Calculated properties

Calculations on monoclinic (P21/c) ZrO2 with La on 12.5% of the cation sites and W on 6.25% of the cation sites (stress-free, one quasi-random Zr26La4W2O64 cell) with r2SCAN+rVV10 (remark: not checked against measurements; the monoclinic phase is strongly distorted) yield a bulk modulus K (VRH) of 144 GPa and a Hill-averaged shear modulus of 63 GPa. With DFT (r2SCAN), we obtain for HfO2:(Ba,Ta) in the polar Pca2₁ phase, on 3.12% and 6.25% of cation sites respectively (relaxed lattice parameters and positions (zero stress), one Hf29Ta2BaO64 SQS, no configurational averaging) (remark: not checked against measurements) a bulk modulus K (VRH) of 204 GPa and a Hill-averaged shear modulus of 109 GPa.